At the harmonic transition-state theory on r2SCAN+rVV10//rev-vdW-DF2 level, the reaction SiFI2* → SiI2* + F* on Si/Ti-terminated Ti5Si3(0001) (remark: the same calculation in rev-vdW-DF2 missed its lab check on barriers; run without spin, with rev-vdW-DF2's change with spin added; the program warned about an electronic state; the saddle has no imaginary mode on a rigid slab; the barrier may be too low, as DFT didn't follow the whole path) shows a log10 of the forward rate constant in s⁻¹ (200 °C) of 4.1, a log10 of the forward rate constant in s⁻¹ (300 °C) of 5.6, a log10 of the forward rate constant in s⁻¹ (400 °C) of 6.7 and a log10 of the backward rate constant in s⁻¹ (300 °C, per site at unit coverages) of -5.2.

According to r2SCAN, an O atom (bonded to 3 In; 3.89 Å from the defect) at an O vacancy with one H 3.1 Å away (charge -1; as H on metal; the missing O was bonded to 1 Ga and 2 Zn; the metals nearest to the vacant site are Zn at 1.6 Å, Ga at 1.6 Å, Zn at 2.2 Å, Zn at 2.6 Å and In at 3.3 Å) in a-In–Ga–Zn–O with cation ratio In:Ga:Zn = 2:1:1 (remark: not checked against measurements; a learned potential made the glass; the structure isn't a minimum in HSE06; it may ionize in a larger cell; metals trap two of the electrons, and in HSE06 such forms are almost never as stable as charge +1; without the cell's charged background, about 0.2 eV higher per unit of positive charge; with the core hole its sign may differ) has an initial-state O 1s binding-energy shift (relative to its element's mean in the defect-free film) of -0.54 eV and an initial-state O 1s binding-energy shift (relative to the same atom without the defect) of -0.02 eV.

At the LDA level, a bilayer of HfSSe (Se-Hf-S from the bottom) on ZrS2 sliding from AbC AcB to AbC BaC stacking (sites lettered from the bottom, anions in capitals, strained to a common lattice) (remark: not checked against measurements; the LDA lacks long-range dispersion) shows an interlayer binding energy (in AbC AcB stacking) of 11.76 meV/Å².

At the HSE06 level, palladium incorporated on the tantalum sublattice in B-ditantalum pentoxide (with the pure elements as reservoirs) (remark: a hybrid suits this metal reservoir poorly; not checked against measurements) shows a formation energy with Fermi level in mid gap of 10.29 eV, a most stable charge with Fermi level in mid gap of -1 e, a formation energy with Fermi level at valence band top (charge 0) of 11.40 eV, a formation energy with Fermi level at valence band top (charge -1) of 12.66 eV, a formation energy with Fermi level at valence band top (charge -2) of 15.18 eV and a formation energy with Fermi level at valence band top (charge -3) of 18.04 eV.

According to r2SCAN, an O atom (bonded to 2 Ga and 2 Zn; 2.97 Å from the defect) at interstitial H (charge +1; as a hydroxyl; nearest metals Ga at 2.3 Å, Ga at 2.4 Å, Zn at 2.5 Å, Zn at 2.6 Å and Ga at 3.1 Å) in a-In–Ga–Zn–O with cation ratio In:Ga:Zn = 1:4:1 (remark: not checked against measurements; a learned potential made the glass; without the cell's charged background, about 0.2 eV higher per unit of positive charge; with the core hole its sign may differ) has an initial-state O 1s binding-energy shift (relative to its element's mean in the defect-free film) of 0.51 eV and an initial-state O 1s binding-energy shift (relative to the same atom without the defect) of 0.23 eV.

According to r2SCAN+rVV10, Ho-substituted polar orthorhombic Hf0.5Zr0.5O2 with Ho on 12.5% of cation sites and 3.12% of the O sites vacant to compensate it (stress-free, one quasi-random Hf14Zr14Ho4O62 cell, uniform polarization reversal with oxygen crossing the cation planes, through Pbcm) (remark: not checked against measurements) has a switching barrier of 167.3 meV per formula unit, an energy of the reversed state relative to the start, with the dopants left in place of 22.7 meV per formula unit and a spontaneous polarization (half the charge switched along c) of 70.4 μC/cm².

According to HSE06 ΔSCF on r2SCAN+rVV10 geometries, an N atom (in H3N2Ni; bonded to H, N and Ni; accepting an H bond from O) of the adsorbed product of the step O-Ni(acac)* + N2H4 → O-Ni(NHNH2)* + Hacac (earlier: Ni(acac)2 binds at O-H and loses acac as Hacac) on α-cristobalite SiO2(101) with 4.9 single silanols per nm² (coverage 0.61 per nm²) (remark: not checked against measurements; the product may have lower forms) has a core-level N 1s binding-energy shift (relative to N bonded to 2 H and N in gaseous N2H4) of -0.24 eV.

At the rev-vdW-DF2 level, the band of the O-H stretch of weakly hydrogen-bonded OH bonded to two Zn (one mode per cell) at the reacting site before the step O-SiH3* + H2O → O-SiH2(OH)* + H2 (earlier: SiH3(NiPr2) binds at O-H and loses NiPr2 as HNiPr2) on a-InGaZnO4 with 6.9 surface OH sites per nm² (1.2 nm² cell) (remark: such values missed their lab check in r2SCAN+rVV10; one small patch, and a learned potential made the glass) shows a harmonic wavenumber of 3495 cm-1.